Simulation summary

compound  space group  case  method  remark  result
ordered SnZr0.5Ti0.5O3  P4mm  -  PBE+U  -  directional harmonic mean hole mass ⟨1/m_h*⟩⁻¹ 0.556 m0
WMoSe4  Pmmn  -0.5% uniaxial strain along [010]  PBE+D3(BJ)  -  mean atomic volume 20 Å^3/atom
Hf3Nb2S10  I4/mmm  -  DFT (PBEsol)  -  formation energy from the elements -1.0 eV/atom
O9Sr3Ti2Zr  P4/mmm  -1% biaxial strain in the (110) plane  DFT (PBEsol)  -  calculated direct band gap 2.010 eV
HfSe4Sn  Cmmm  -  r2SCAN meta-GGA  doubtful: it includes the strain energy of another functional's geometry  formation energy from the elements -0.8 eV/atom
ordered In0.4Al0.6N  R-3m  -1.2% biaxial strain in the (0001) plane  DFT (PBE)  -  mean atomic volume 10 Å^3/atom
manganese(II) telluride (MnTe)  P63/mmc  -  WC  -  net magnetization 1.0 μB/atom
FeB-type zirconium monosilicide  -  +1.5% biaxial strain in the (010) plane, other dimensions held  optB88-vdW  -  near-Fermi-level density of states (DOS, window half-width ≈ 0.2 eV) 0.281 states/eV per atom
S3SeSnZr  P3m1  +1.5% uniaxial strain along [1-100]  vdW-DF  -  calculated direct band gap 1.194 eV
ordered NaCl0.75Br0.25  I4/mmm  +1.5% biaxial strain in the (100) plane, other dimensions held  DFT (PBE)  -  softest optical mode frequency at q = 0 (negative if unstable) 70.64 cm-1; mean high-frequency relative permittivity 2.544; mean long-wavelength refractive index 1.595
VSeTe  -  sheet, +2% uniaxial strain along a shortest lattice vector  DFT (PBE)  -  a-axis lattice constant 3.539 Å; b-axis length 5.962 Å; average nearest-neighbor distance 2.577 Å; thickness between the outermost atoms 3.519 Å; minimum first-shell coordination distance d_min of V 2.499 Å; largest V–ligand distance in the first coordination shell 2.714 Å
Co2TaV  P4/mmm  -  PET-OMat-S (machine-learned potential)  without LO-TO splitting  highest optical phonon frequency at Γ 252 cm-1